Calculated properties

Q: What does HSE06-D3(BJ)//r2SCAN+rVV10 give for the etch step *Ni + *OH + HCl(g) → *Ni-Cl + H2O(g) (HCl turning OH into H2O; once the site has reacted with 1 HCl) on bare (100) facet of NiO (1.38 nm² cell) (remark: not checked against measurements; no Hubbard U)?
A: The energy of adsorption before the reaction step (negative if bound) is -0.59 eV, the reaction energy from the separated reactants to the separated products is -0.03 eV, the ΔE from separated reactants to adsorbed products, prior to desorption is 0.06 eV and the desorption energy of the product molecule is -0.09 eV.

Task: estimate the binary-encounter-Bethe (BEB) theory on Hartree-Fock orbitals with an ωB97M-V threshold result for gaseous SnH(NMe2)2 (name: bis(dimethylamido)hydridotin) (remark: not checked against measurements; its ionization threshold is unsure).
Answer: total electron-impact ionization cross section Q$_{ion}$(50 eV) 18.9 Å², total electron-impact ionization cross section Q$_{ion}$(70 eV) 19.9 Å², total electron-impact ionization cross section Q$_{ion}$(100 eV) 19.2 Å², total electron-impact ionization cross section Q$_{ion}$(200 eV) 15.0 Å², total electron-impact ionization cross section Q$_{ion}$(500 eV) 8.73 Å² and total electron-impact ionization cross section Q$_{ion}$(1000 eV) 5.26 Å²

Q: What does r2SCAN ΔSCF on r2SCAN+rVV10 geometries give for an N atom (in Br2H2HfN; bonded to 2 H and Hf; accepting an H bond from O) of the adsorbed product of the step O-HfBr3* + NH3 → O-HfBr2(NH2)* + HBr (earlier: HfBr4 binds at O-H and loses Br as HBr) on (101) surface of α-cristobalite SiO$_{2}$ with a single-silanol density of 4.9 nm⁻² (coverage 0.61 per nm²) (remark: not checked against measurements; the product may have lower forms)?
A: The N 1s binding energy shift relative to N bonded to 3 H in gas-phase NH$_{3}$ is -1.63 eV, the initial-state contribution to the N 1s core-level shift relative to N bonded to 3 H in gas-phase NH$_{3}$ is 0.66 eV and the final-state effect on the N 1s core-electron binding energy shift from N bonded to 3 H in gaseous NH$_{3}$ is -2.29 eV.

Task: estimate the r2SCAN+rVV10 result for one HF molecule in fluorinated silicate glass (SiOF) containing 7 at.% F (Si$_{36}$F$_{8}$O$_{68}$ cell) (at one cell's lowest site, centred 2.51 Å from the nearest atom of the undisturbed glass, closest contact H to F 1.76 Å, at rest) (remark: the glass is a bond-switching model).
Answer: highest harmonic frequency from the guest-only partial Hessian 3840 1/cm, 2nd largest harmonic wavenumber of the guest species with the host immobilized 520 1/cm, harmonic wavenumber ν̃ of the 3rd highest guest mode in a rigid glass matrix 470 1/cm, 4th highest harmonic normal-mode frequency of the gas species with the glass network fixed 200 1/cm, 5th highest harmonic normal-mode frequency of the gas species with the glass network fixed 110 1/cm and 6th highest harmonic normal-mode frequency of the gas species with the glass network fixed 70 1/cm

Task: estimate the a mean-field microkinetic model on r2SCAN+rVV10//rev-vdW-DF2 (worse than guessing on published processes) result for thermal ALD of NiSi2 on Si-terminated NiSi2(111) from Ni(dmap)2, then Si2H6 (doses: 10 Pa for 2 s then 100 Pa for 10 s, with 5 s purges, dmap: 1-dimethylamino-2-propoxide) (remark: this model missed its lab check; growth from the precursor alone may be false; the model has no sink for the precursor's carbon, so any that stays limits growth; saturation is unsure, as dense layers rebuild the surface; no growth of NiSi2, with solid SiO2 favoured; that may be false, as this functional puts deposition too far uphill).
Answer: net Ni atom uptake per ALD cycle at 100 °C 0.00 atoms/nm², net Si atom uptake per ALD cycle at 100 °C 0.00 atoms/nm², net Ni atom uptake per ALD cycle at 200 °C 0.00 atoms/nm², net Si atom uptake per ALD cycle at 200 °C 0.00 atoms/nm², net Ni atom uptake per ALD cycle at 400 °C 0.00 atoms/nm² and net Si atom uptake per ALD cycle at 400 °C 0.00 atoms/nm²

Task: estimate the PBE0-D3(BJ)/SMD//B3LYP-D4 result for the reaction of H$_{3}$O⁺(aq) with the SiBN model cluster Si(OH)$_{3}$-NHBH$_{2}$ that hydrolyzes the Si–N bond (3 further explicit waters, etchant at 1 mol/L, associative path) (remark: this method missed its lab check; probably too high, as the hydronium must stay beside the bond).
Answer: reactant-complex free energy at 25 °C, referenced to the free reactants 21.5 kJ/mol, Gibbs energy of activation Δ‡G for TS1 measured from the isolated reactants (formation of the Si-O bond, 25 °C) 95.5 kJ/mol, free energy ΔG of the reaction intermediate referenced to infinitely separated reactants (adduct, 25 °C) 75.4 kJ/mol, free energy at 25 °C of the transition state TS2 for Si–N cleavage with 2-fold H transfer relative to the reactants at infinite separation 72.5 kJ/mol and ΔG of the product complex vs. separated reactants (25 °C) -3.8 kJ/mol

Q: What does scalar-relativistic ωB97M-V give for the Be + Ru system (two neutral atoms in free space) (lowest electronic state found, classical scattering by the repulsive part of the potential, by centre-of-mass energy) (remark: not checked against measurements)?
A: The transport cross-section σ$_{tr}$ at E = 100 eV is 2.13 Å², the transport cross-section σ$_{tr}$ at E = 300 eV is 1.19 Å², the transport cross-section σ$_{tr}$ at E = 1000 eV is 0.534 Å² and the transport cross-section σ$_{tr}$ at E = 3000 eV is 0.223 Å².

Q: What does TASK on r2SCAN+rVV10 geometries give for a ferroelectric Pca2_1 Hf$_{0.5}$Zr$_{0.5}$O$_{2}$(111) film sandwiched between Ru(0001) electrodes under short-circuit conditions (6 cation planes thick, ordered alloy, hcp Ru strained to fit the film, abrupt single-domain model, polarization counted from cubic fluorite, with 1/2 O added for each outermost cation at its top interface, at the bottom electrode) (remark: the same calculation in r2SCAN+rVV10 missed its lab check; includes any change in the interface's bonding)?
A: The change in electron barrier height on polarisation reversal (pointing away from the electrode minus towards it) is -0.17 eV.

Task: estimate the TASK result for interstitial H near the interface of amorphous HfO2 on amorphous InGa3Zn2O8 (0.2 Å into the amorphous InGa3Zn2O8 from interface 1, bonded to 1 O at charge +1, bonded to 1 Hf + 1 Zn at charge -1) (remark: one site in one model; one charge is only metastable; the same calculation in HSE06 missed its lab check).
Answer: ε(+1/0) − E$_{VBM}$, a-InGa$_{3}$Zn$_{2}$O$_{8}$ 5.18 eV and ε(+1/-1) − E$_{VBM}$, a-InGa$_{3}$Zn$_{2}$O$_{8}$ 3.29 eV

Q: What does CCSD(T)//ωB97X-D3(BJ) give for electron-impact ion-pair formation from gas-phase CF$_{3}$CO giving rearranged CF$_{3}$C⁺ and O⁻ (parent molecule: trifluoroacetyl radical) (remark: not checked against measurements)?
A: The thermodynamic energy threshold E$_{thr}$ at 0 K is 15.11 eV.

Task: estimate the hybrid DFT (HSE06) result for the Sr$_{Si}$ defect in sinoite (Si$_{2}$ON$_{2}$) (remark: the host's gap may be too narrow).
Answer: (-/2+) transition level above the valence band 1.33 eV, (-/2+) transition level below the conduction band 5.26 eV, (2-/-) double acceptor level above the valence band 2.87 eV and (2-/-) double acceptor level below the conduction band 3.73 eV

Q: What does HSE06 on r2SCAN geometries give for an O atom (bonded to 3 Ga; 3.85 Å from the defect) (the lower in coupling of 2 such) at interstitial H (charge +1; as a hydroxyl; nearest metals Ga at 2.4 Å, Ga at 2.6 Å, In at 2.7 Å, Ga at 2.9 Å and Ga at 3.6 Å) in In-Ga-O in the amorphous phase (In:Ga at. ratio 1:5) (remark: such values missed their lab check; a learned potential made the glass)?
A: The ¹⁷O quadrupolar coupling constant C_Q is 4.84 MHz.

Task: estimate the DFT (r2SCAN) result for an In atom (bonded to 5 O; 3.85 Å from the defect) at an O vacancy holding one H (charge +1; as H on metal; the missing O was bonded to 2 Ga and 1 Zn; nearest metals Zn at 2.0 Å, Ga at 2.5 Å, Ga at 3.3 Å, In at 3.6 Å and In at 3.7 Å) in low-density a-InGaZnO$_{4}$ (ρ = 4.75 g/cm³) (remark: not checked against measurements; a learned potential made the glass; includes a lasting rearrangement of the glass; without the cell's charged background, about 0.2 eV higher per unit of positive charge; with the core hole its sign may differ).
Answer: ΔE$_{B}$(In 1s, initial state) with respect to the pristine-film In average 0.60 eV and In 1s BE shift (initial state only, same atom, defective minus pristine) 0.26 eV

Task: estimate the DFT (r2SCAN) result for GaN (wurtzite), Dy content 4.17% of cation sites (stress-free, one quasi-random Ga46Dy2N48 cell) (remark: not checked against measurements).
Answer: κ$_{⊥}$ (static, perpendicular to c, fixed strain) 9.89 and κ$_{33}$ (static, fixed strain) 11.01

Q: What does r2SCAN+rVV10 give for a short-circuited LaNiO$_{3}$/PbZr$_{0.5}$Ti$_{0.5}$O$_{3}$/LaNiO$_{3}$ (001) capacitor with a tetragonal P4mm film and NiO$_{2}$-terminated electrodes (17 cation planes thick, ending in PbO, ordered alloy, cubic perovskite LaNiO3 strained to fit the film, abrupt single-domain model) (remark: the same calculation in HSE06 missed its lab check; the electrode is strained by up to 5.1%; sensitive to spin; carriers spilled into the film in r2SCAN+rVV10, so barriers and fields reflect a pinned band edge, not the interface)?
A: The φ$_{Bn}$ at the interface where P points from the electrode into the film is 3.10 eV, the electron Schottky barrier height with polarization pointing toward the interface is 1.66 eV, the hole barrier height for polarization directed away from the interface is -0.28 eV and the hole Schottky barrier height with polarization pointing toward the interface is 1.16 eV.

Q: What does r2SCAN+rVV10 give for AlN (wurtzite), Gd content 4.17% of cation sites (stress-free, one quasi-random Al46Gd2N48 cell) (remark: this method missed its lab check)?
A: The electromechanical coupling factor kt² is 7.2 %.

Task: estimate the optB88-vdW//rev-vdW-DF2 result for SiBr$_{4}$/MoSi$_{2}$(110) (tetragonal phase, Mo/Si-terminated) (remark: the same calculation in rev-vdW-DF2 missed its lab check on binding energies).
Answer: free energy of adsorption with harmonic vibrational contributions at 200 °C and 10 Pa -1.31 eV, free energy of adsorption with harmonic vibrational contributions at 300 °C and 10 Pa -1.06 eV and free energy of adsorption with harmonic vibrational contributions at 400 °C and 10 Pa -0.82 eV

Q: What does r2SCAN ΔSCF give for a v$_{O}$-v$_{Al}$ pair in alpha-Al$_{2}$O$_{3}$ (R$\bar{3}$c) (charge -1, atom: O with 3 Al at 1.74 to 1.84 Å, 2.0 Å from the defect) (remark: such values missed their lab check)?
A: The ΔBE(O 1s) vs. defect-free bulk is -1.86 eV, the initial-state O 1s binding-energy shift with respect to the pristine crystal is -2.02 eV and the core-hole screening component of the oxygen 1s XPS chemical shift vs. the defect-free crystal is 0.16 eV.

Q: What does ωB97M-V//ωB97X-D3(BJ) give for the gas-phase dissociative ionization e⁻ + nPrCHO → CH2CH2CHO⁺ (much stretched) + CH3 + 2 e⁻ (parent molecule: butanal) (remark: DFT may falsely share the charge between the ion's pieces)?
A: The thermodynamic energy threshold E$_{thr}$ at 0 K is 11.87 eV.

Task: estimate the ωB97M-V/C-PCM//B3LYP-D4 result for aqueous-phase scission of the scandium–oxygen bond in Sc(OH)$_{2}$(H$_{2}$O)-OSc(OH)$_{2}$(H$_{2}$O) (a molecular model for Sc$_{2}$O$_{3}$) by HF (3 further explicit waters, etchant at 1 mol/L, a path on which the metal first binds the new group) (remark: this method missed its lab check; the change with temperature is unreliable; the metal has fewer neighbors than in many solids, so may react far more easily than its film; the metal may hold too few waters; ωB97M-V's barriers on metals are below measured ones; forms with a further bridge, which can be much lower, were left out).
Answer: log10 of the pseudo-first-order Eyring rate constant per bond in s⁻¹ at 80 °C and 1 mol/L etchant 3.1

Q: What does optB88-vdW on rev-vdW-DF2 geometries give for an ordered monolayer of the phosphonic acid C12H27O3P (R-PO(OH)2 → RPO3* + H2, R = dodecyl) on pristine (111) facet of Au (3.92 molecules per nm², 2 per cell) (remark: not checked against measurements; noisy by about 0.05 eV; without the herringbone reconstruction)?
A: The substrate work function before coating is 5.51 eV.

Q: What does RPBE//rev-vdW-DF2 give for CH2CHCHCHO adsorbed on Ru(0001) (remark: the same calculation in rev-vdW-DF2 missed its lab check)?
A: The ΔE$_{f}$ (vs. CH$_{4}$(g), H$_{2}$O(g), H$_{2}$(g)) is 4.79 eV.

Q: What does r2SCAN ΔSCF on r2SCAN+rVV10 geometries give for a Hf atom (in Cl3Hf; bonded to 3 Cl, and to 3 O of the surface) of the adsorbed product of the step O-H* + HfCl4 → O-HfCl3* + HCl on hydroxylated monoclinic HfO$_{2}$(001) surface (7.6 bridging OH/nm²) (coverage 0.95 per nm²) (remark: not checked against measurements; the product may have lower forms; less sure for a transition metal in a compound)?
A: The Hf 4f7/2 binding energy shift relative to Hf bonded to 4 Cl in gas-phase HfCl$_{4}$ is -2.33 eV, the initial-state contribution to the Hf 4f7/2 core-level shift relative to Hf bonded to 4 Cl in gas-phase HfCl$_{4}$ is -1.21 eV and the final-state effect on the Hf 4f7/2 core-electron binding energy shift from Hf bonded to 4 Cl in gaseous HfCl$_{4}$ is -1.12 eV.

Task: estimate the HSE06 on r2SCAN geometries result for an In atom (bonded to 6 O at 2.09 to 2.62 Å) in amorphous In-Ga oxide (In:Ga = 1:2) (defect-free, quenched sample 2) (remark: such values missed their lab check, which had only other elements; a learned potential made the glass).
Answer: ¹¹⁵In nuclear quadrupole coupling constant (C_Q) 259 MHz

Task: estimate the r2SCAN+rVV10//PBE0-D3(BJ) result for the gas-phase reaction CH3NHCH2CH2N(CH3)CH3 → CH3NHCH2CH2NCH3 + CH3 (remark: not checked against measurements).
Answer: ΔH$_{r}$(T = 298 K) 277.8 kJ/mol

Task: estimate the r2SCAN-D4//ωB97X-D3(BJ) result for bond scission in a free TiCl$_{4}$(CO) molecule to form TiCl$_{4}$ and CO (remark: not checked against measurements).
Answer: D_0 0.03 eV

Task: estimate the LAK + Boltzmann transport with a constant mean free path result for cubic Mg$_{3}$Ni$_{2}$Ga (Fd$\bar{3}$m) (r2SCAN structure) (remark: the same calculation in r2SCAN missed its lab check).
Answer: 295 K ordinary Hall coeff. (low field, − for electrons, + for holes) -0.446 ×10⁻¹⁰ m³/C

Q: What does r2SCAN+rVV10 give for Al$_{0.75}$Sc$_{0.25}$N (wurtzite), Y content 4.17% of cation sites (stress-free, one quasi-random Al34Sc12Y2N48 cell, single domain) (remark: not checked against measurements)?
A: The e$_{33}$ is 2.24 C/m², the e$_{31}$ is -0.72 C/m², the e$_{15}$ is -0.30 C/m² and the e$_{31}$,eff of a substrate-clamped thin film is -1.92 C/m².

Q: What does B2GP-PLYP-D3(BJ)//ωB97X-D3(BJ) give for the electron-induced heterolytic cleavage IrO$_{2}$Br$_{2}$ → IrOBr$_{2}$⁺ + O⁻ in the gas phase (remark: not checked against measurements; spin-contaminated)?
A: The thermodynamic energy threshold E$_{thr}$ at 0 K is 10.84 eV.

Q: What does PBEsol + Landauer transport give for O at the asymmetric 52.2° grain boundary (3 -4 0)/(2 -11 10) (Σ75) in CsCl-type NiAl (lowest arrangement found, 3.25 solute atoms per nm²) (remark: the same calculation in r2SCAN missed its lab check on pure metals' clean boundaries; includes any change in the boundary's own structure; a lower structure may exist; may depend on the cell's size; may not be converged)?
A: The excess specific resistance relative to the clean boundary is 0.277 fΩ m².

Task: estimate the DFT (r2SCAN) result for an O atom (bonded to 4 In; 3.55 Å from the defect) at interstitial H (charge -1; as a hydroxyl; nearest metals In at 2.5 Å, In at 2.8 Å, In at 2.8 Å, In at 3.1 Å and In at 3.4 Å) in In-Zn-O in the amorphous phase (In:Zn at. ratio 2:1) (remark: such values missed their lab check; a learned potential made the glass; metals trap two of the electrons, and in HSE06 such forms are almost never as stable as charge +1; includes a lasting rearrangement of the glass).
Answer: ¹⁷O quadrupolar coupling constant C_Q -1.91 MHz and asymmetry η$_{Q}$ of the quadrupole coupling tensor 0.84

Q: What does ωB97M-V//ωB97X-D3(BJ) give for gaseous Co(CO)2⁺ (cation of: dicarbonylcobalt)?
A: The ground-state multiplicity is 3.